Simulation summary

compound, symmetry, case, theory, result
Al3 As2 Cu1 Se2, P-4m2, -, r²SCAN, a 3.973 Å; lattice parameter c 11.27 Å
Br2 Se2 Zr1, C2/m, -, HSE06+D3, a 6.779 Å; b-axis length 12.44 Å; lattice parameter c 7.200 Å
Bi2 O1 Sr4, I4mm, -, r²SCAN, a 5.022 Å; lattice parameter c 17.68 Å; theoretical density 5.843 g/cm^3; ⟨dNN⟩ 2.906 Å; shortest nearest-neighbor distance 2.518 Å
As1 Cu1 Pd6, C2/m, "Zn at the Cu position (Zn_Cu), 1 in 4", r²SCAN, a 5.819 Å; b-axis length 5.820 Å; lattice parameter c 7.465 Å; ⟨d⟩ from the doped site to its 12 NNs 2.697 Å; ΔV/V (per-atom volumes) 0.424 %